First-principles data

the bond scission of adsorbed N(CH3)2 that gives CH3NCH2* and H* on rhodium (111) was studied in optB88-vdW//rev-vdW-DF2 (remark: the same calculation in rev-vdW-DF2 missed its lab check), where its forward activation barrier from the adsorbed reactant equals 0.54 eV. the reaction Ru(CH2CHCHCH2)(PhEt)* → Ru(cyclo[C(CHCH3)CHCHCHCHCH])(CH2CHCHCH2)* + H* on Ru(0001) precovered with 10.1 H per nm² (1.59 nm² cell, PhEt: ethylbenzene) was studied in rev-vdW-DF2 (remark: this method missed its lab check on clean surfaces' barriers; the search may have missed a lower arrangement of the layer), where its forward activation barrier from the adsorbed reactant equals 0.46 eV, its apparent activation energy relative to the gas-phase reactant equals -2.38 eV and its coverage-induced shift of the transition-state energy from its clean-surface value, both relative to the gas phase equals 0.55 eV.